Computed values

[r2SCAN+rVV10 with HSE06 band edges] tetragonal Zn3P2 (001) contacted by tetragonal NbPd3 (001) (remark: this method failed a lab check: a barrier's change between two metals on one substrate): n-type barrier height = 1.03 eV, p-type barrier height = 0.136 eV
[r2SCAN] ordered Cd0.2Zn0.8S (P3m1, trigonal), (11-20) slab: ionization potential = 6.3 eV
[r2SCAN+rVV10] Pm-3m AuZn(110) on Pm-3m TaIr3(110): work of separation = 3.95 J m⁻², minimum atom–atom distance between film and substrate = 2.51 Å, Φ(AuZn) − Φ(TaIr3) = 0.334 eV
[r2SCAN+rVV10] graphite–1L PtSe2 interface: unrelaxed work of separation W_sep = 0.303 J m⁻², height of the monolayer above the substrate surface = 3.45 Å, contact work function = 4.32 eV, vacuum level shift on adding the 2D layer = 0.325 eV